First-principles data

Calculations on Ga substituting for Al (14-fold site) in PtNi2Al3 [P4/mmm] (1 in 12) with r²SCAN+SOC yield a density of states within about 0.4 eV of the Fermi level of 0.394 states/eV per atom.